{"formula": "Ca2SnO4", "sg": "Pbam, no. 55", "xc": "r²SCAN", "lowest optical phonon at the zone centre (negative if imaginary) [cm⁻¹]": 107.2}